DFT results

scandium platinum boride Sc₈Pt₂₄B (P6₃mc, #186) | r²SCAN | volume 16 Å³/atom